First-principles data

A neutral Si-on-Pt antisite (4-fold site) in Y2MnPt3Si4 (P-4m2) (30-atom cell) was studied in r2SCAN, where its average displacement of first-nearest-neighbor atoms away from the defect site equals 0.092 angstrom and its maximum change in position of a host atom equals 0.150 angstrom.